Calculated properties

formula; space group; system; theory; remark; result
HgSb2; P-3m1; -; r²SCAN+rVV10; -; magnetization M 0.00 μ_B/atom
ScPdP; Pnma; -; r2SCAN; -; calculated E_gap 0.00 eV
V2SnC MAX phase; -; wavelength: 555, thickness: 200; PBEsol, for the best-conducting or the mean polarisation; above a zero of ε1 at 1.53 eV that is too damped to count; lowest plasmon excitation energy (polarization-averaged or polarized along the best-conducting direction) 16.96 eV
ordered TiSb0.5P0.5; P6_3/mmc; -; PBEsol; -; "shear elastic modulus 77 GPa; E-modulus 192 GPa"
PbUO4; Pbcm; -; HSE06; -; calculated minimum vertical gap between the valence and conduction bands 3.17 eV
intermetallic Hf4Ni3Rh; Pmm2; -; r2SCAN; -; volume 16.5 Å³/atom
Cu2MgSiSe2S2(110) slab; Pmn2_1; -; r²SCAN+rVV10; -; surface energy per unit area 0.46 J m-2
Li2WO4 (lithium tungstate); Fd-3m; temperature: 600, bands: hse06, carriers: electrons, doping: 19; perturbation theory (r²SCAN+U); -; optical dielectric constant (AMSET input) 3.2